formula, system, functional, remark, result
reaction Si2H6* → 2 SiH3* on Ni-terminated δ-Ni2Si(100) (axes b < a < c), -, optB88-vdW//rev-vdW-DF2, not checked against measurements, ΔE of reaction with adsorbates at infinite separation -0.70 eV
amorphous SiO₂ film surface with an areal OH density of 4.1/nm², "reaction O-H* + Hf(MeCp)2Me(OMe) → O-Hf(MeCp)2Me* + MeOH (Hf(MeCp)2Me(OMe) = methoxo(methyl)bis(methylcyclopentadienyl)hafnium) at a full inhibitor layer of butylphosphonic acid (bound by BuPO3H2 + OH* → PC4H10O3* + H2O; 3.4 per nm²), 1.45 nm² cell", optB88-vdW//r²SCAN+rVV10, not checked against measurements; one patch of a glass that a learned potential made; the separated products may be too high; the slab has a lower form, reaction energy from the separated reactants to the separated products 1.99 eV
"otherwise H-covered Si(001)-2×1, with its top two layers of Ge", "reaction Cl* + H* → HCl(g) (recombinative desorption) at the two atoms of one dimer (Ge-Cl and Ge-H), 2.36 nm² cell", HSE06-D3(BJ)//r²SCAN+rVV10 with a ωB97M-V cluster correction, not checked against measurements, "overall reaction energy, products separated 2.16 eV; surface reaction energy excluding product desorption 1.84 eV; desorption energy of the gaseous product 0.32 eV"
cyclo[C(O)CHCHCHCHCHCHCH]* + * → cyclo[C(O)CCHCHCHCHCHCH]* + H* over Cu(111), -, r²SCAN+rVV10//rev-vdW-DF2, not checked against measurements, ΔE of reaction with adsorbates at infinite separation 0.82 eV
reaction Ni(iPr-amd)2* → Ni(iPr-amd)* + iPr-amd* on Ni/Si-terminated NiSi(111), "iPr-amd: N,N'-diisopropylacetamidinate", RPBE//rev-vdW-DF2, this method puts whole depositions too far uphill, ΔE of reaction with adsorbates at infinite separation -3.08 eV
H transfer from HCOOH* to Me-amd* to form HMe-amd* and HCOO* on Ru(101̄1), "HMe-amd: N,N'-dimethylacetamidine, Me-amd: N,N'-dimethylacetamidinate", r²SCAN+rVV10//rev-vdW-DF2, not checked against measurements, ΔE of reaction with adsorbates at infinite separation -0.52 eV
the reaction MoCp2* → Mo(cyclo[CCHCHCHCH])(Cp)* + H* on Si-terminated Mo3Si(110), -, r²SCAN+rVV10//rev-vdW-DF2, this method puts whole depositions too far uphill, ΔE of reaction with adsorbates at infinite separation -0.87 eV
hydrogenated a-SiC containing 42 atom % H (Si₄₀C₄₄H₆₀ supercell), "reaction Si-H + H2 → Si-H + H2 of one molecule with one Si-H bond, at one 1.48 Å bond picked as typical, with the attacked Si bonded to H at 1.48, C at 1.85, C at 1.87 and C at 1.89 Å, and the leaving H to 1 Si", r²SCAN on r²SCAN+rVV10 geometries, "the same calculation in r2SCAN+rVV10 missed its lab check on reaction energies; the glass is a bond-switching model; an exchange, so it measures only a rearrangement of the glass", "E_products − E_reactants (free molecule and empty glass as reactants, byproduct removed to the gas phase) 0.00 eV"
surface dissociation step CH₃CCCCH₃* + * → CH₃CCCCH₂* + H* on Al/Rh-terminated RhAl(110), -, rev-vdW-DF2, not checked against measurements, ΔE of reaction with adsorbates at infinite separation -0.05 eV
Ga₂O₃ (amorphous), "reaction Ga-O + H2O → Ga-OH + H-O of one molecule with one Ga-O bond, at one 1.84 Å bond picked as typical, with the attacked Ga bonded to 5 O, and the leaving O to 3 Ga at angles of 99° and 129° to the bond", r²SCAN+rVV10, this method missed its lab check on reaction energies; a learned potential made the glass; other bonds change too; the search is unsure in glasses with a metal; the attacked bond doesn't fully break, "ΔE_rxn (vs. free molecule + empty glass, negative = favourable) -0.44 eV"
amorphous Ta2O5 with 4.7 OH per nm², "reaction [C4H9S]* + Ru(tmm)(CO)3 → [C4H9S]Ru(tmm)(CO)2* + CO (Ru(tmm)(CO)3 = tricarbonyl(trimethylenemethane)ruthenium) at a full inhibitor layer of butanethiol (bound by BuSH + OH* → C4H9S* + H2O; 3.1 per nm²), less one molecule per cell,, 1.27 nm² cell", optB88-vdW//r²SCAN+rVV10, not checked against measurements; one patch of a glass that a learned potential made; the slab has a lower form, "final-state energy with products adsorbed, relative to reactants at infinite separation 0.36 eV; reaction energy from the separated reactants to the separated products 0.58 eV"
amorphous Si3N4, "reaction Si-N + HCl → Si-Cl + H-N of one molecule with one Si-N bond, at one 1.66 Å bond picked for a low product, with the attacked Si bonded to 4 N, and the leaving N to 3 Si at angles of 113° and 121° to the bond", r²SCAN on r²SCAN+rVV10 geometries, the same calculation in r2SCAN+rVV10 missed its lab check on reaction energies; a learned potential made the glass; other bonds change too; the molecule splits at another bond first; the attacked bond doesn't fully break, "ΔE_rxn (vs. free molecule + empty glass, negative = favourable) 0.27 eV"
amorphous TiO₂ film surface with an areal OH density of 4.1/nm², "reaction [C2H5O]* + MoO2Cl2 → Cl* + [C2H5O]MoO2Cl at a full inhibitor layer of ethanol (bound by EtOH + OH* → C2H5O* + H2O; 4.1 per nm²), 1.46 nm² cell", ωB97M-V//r²SCAN+rVV10, not checked against measurements; one patch of a glass that a learned potential made, reaction energy from the separated reactants to the separated products 0.05 eV
elementary step Ta(CH₃)₃Cl₂* + Al(CH₃)₂* → Ta(CH₃)₃Cl* + Al(CH₃)₂Cl* on Al-terminated Al₃Ta(110), -, optB88-vdW//rev-vdW-DF2, "this method puts whole depositions too far uphill; an adsorbed state has a lower form, perhaps behind a barrier", ΔE of reaction with adsorbates at infinite separation -2.05 eV
elementary step CH₂OH* + * → CHOH* + H* on Ni(111), -, r²SCAN+rVV10//rev-vdW-DF2, not checked against measurements, ΔE of reaction with adsorbates at infinite separation -0.16 eV
amorphous AlN, "reaction Al-N + H2 → Al-H + H-N of one molecule with one Al-N bond, at one 1.97 Å bond picked as typical, with the attacked Al bonded to 4 N, and the leaving N to 4 Al at angles of 89°, 107° and 112° to the bond", r²SCAN on r²SCAN+rVV10 geometries, the same calculation in r2SCAN+rVV10 missed its lab check on reaction energies; a learned potential made the glass; other bonds change too; the search is unsure in glasses with a metal, "ΔE_rxn (vs. free molecule + empty glass, negative = favourable) 1.03 eV"
bare molybdenum(110), "reaction MoCl5 → MoCl5* (between the inhibitors) at a full inhibitor layer of butanethiol (bound by BuSH → C4H9S* + ½ H2; 5.9 per nm²), less one molecule per cell,, 1.54 nm² cell", r²SCAN+rVV10, "not checked against measurements; the inhibitors move aside, over an unknown barrier", "final-state energy with products adsorbed, relative to reactants at infinite separation -4.01 eV"
SiO* dissociation to O* + Si* over Si-terminated TaSi₂(101̄2), -, rev-vdW-DF2, not checked against measurements; the surface itself rearranges, ΔE of reaction with adsorbates at infinite separation -0.45 eV
"amorphous Si₄₄O₆₆ (SiOₓ, x = 1.5)", "reaction Si-O + H2O → Si-OH + H-O of one molecule with one Si-O bond, at one 1.65 Å bond picked for a low transition state, with the attacked Si bonded to 3 O and 1 Si, and the leaving O to 2 Si at an angle of 121° to the bond", PBE0-D3(BJ) on r²SCAN+rVV10 geometries, the same calculation in r2SCAN+rVV10 missed its lab check on reaction energies; the glass is a bond-switching model, "ΔE_rxn (vs. free molecule + empty glass, negative = favourable) -0.17 eV"
surface dissociation step CH₃CH₂CH₂* + * → CH₃CHCH₂* + H* on Al/Ir-terminated IrAl(110), -, RPBE//rev-vdW-DF2, not checked against measurements, ΔE of reaction with adsorbates at infinite separation -0.49 eV
loss of chlorine from SiCl₃N(C(CH₃)(NCH₃))(CH₃)* to form SiCl₂N(C(CH₃)(NCH₃))(CH₃)* and Cl* on the Si-terminated (111) facet of CoSi₂, -, RPBE//rev-vdW-DF2, "not checked against measurements; a lower, chelated state may have been missed", ΔE of reaction with adsorbates at infinite separation -1.64 eV
CO₂(ads) → CO(ads) + O(ads) on Si-terminated NbSi₂(101̄2), -, optB88-vdW//rev-vdW-DF2, not checked against measurements; the surface itself rearranges, ΔE of reaction with adsorbates at infinite separation -1.57 eV
surface decomposition of CH₃NH₂* to CH₃NH* + H* on the Si termination of tetragonal-phase WSi₂(112), -, RPBE//rev-vdW-DF2, not checked against measurements, ΔE of reaction with adsorbates at infinite separation -0.58 eV
Al₂O₃ (amorphous), "reaction Al-O + HBr → Al-Br + H-O of one molecule with one Al-O bond, mean over 3 typical bonds", rev-vdW-DF2 on r²SCAN+rVV10 geometries, the same calculation in r2SCAN+rVV10 missed its lab check on reaction energies; a learned potential made the glass; the search is unsure in glasses with a metal; many such bonds gave no path; at some sites the attacked bond doesn't fully break, "ΔE_rxn (vs. free molecule + empty glass, negative = favourable) 2.70 eV"